ωB97M-V/SMD//B3LYP-D4 predicts that the first intermediate in the aqueous cleavage of the Ge-Ge bond of GeH3-GeH3 (a cluster model of germanium) by F⁻ with NH4⁺ (3 further explicit waters, etchant at 1 mol/L, its parts already together, direct path with no adduct; at this point: with the bond broken and a new group on the center) has a Ge(central)–Ge(leaving) Wiberg index of 0.08, an IAO charge on the central Ge atom of 0.81 e, an IAO atomic charge on the departing Ge atom of -0.32 e and a Wiberg bond index of the newly formed Ge–F bond of 0.50.

ωB97M-V/SMD//B3LYP-D4 predicts that the third transition state in the aqueous oxidation of the Ge-Ge bond of GeH(GeH3)(OH)-GeH3 (a cluster model of germanium) by H2SO5 (3 further explicit waters, etchant at 1 mol/L, its parts already together, multistep oxidation; at this point: 2 Ge-O bonds form, Ge-Ge breaks and O-O breaks) (remark: probably too high, as this functional overestimates saddles with a long O-O bond) has a Ge(central)–Ge(leaving) Wiberg index of 0.71, an IAO charge on the central Ge atom of 0.60 e, an IAO atomic charge on the departing Ge atom of 0.34 e and a Ge-O WBO (bond being formed) of 0.05.

ωB97M-V/SMD//B3LYP-D4 gives the second transition state in the aqueous cleavage of the Ge-Ge bond of Ge(OH)3-GeH3 (a cluster model of germanium) by acid hydrolysis with H3O⁺ (3 further explicit waters, etchant at 1 mol/L, associative path; at this point: Ge-Ge breaks and 2 H transfers) a Ge(central)–Ge(leaving) Wiberg index of 0.10, an IAO charge on the central Ge atom of 1.77 e and an IAO atomic charge on the departing Ge atom of -0.38 e.

ωB97M-V/SMD//B3LYP-D4 predicts that the transition state in the aqueous oxidation of the Ge-Ge bond of GeH(GeH3)2-GeH3 (a cluster model of germanium) by H2O2 with HF (3 further explicit waters, etchant at 1 mol/L, its parts already together, one-step oxidation; at this point: 2 Ge-O bonds form, Ge-Ge breaks, O-O breaks and H transfer) (remark: probably too high, as this functional overestimates saddles with a long O-O bond) has a Ge(central)–Ge(leaving) Wiberg index of 0.70, an IAO charge on the central Ge atom of 0.12 e, an IAO atomic charge on the departing Ge atom of 0.38 e and a Ge-O WBO (bond being formed) of 0.23.